Formula  Space group  Functional  Reflectance (450 nm) [%]  Reflectance (550 nm) [%]  Reflectance (633 nm) [%]  Reflectance (650 nm) [%]
ZrRh  Pm-3m  r2SCAN  34  37  47  49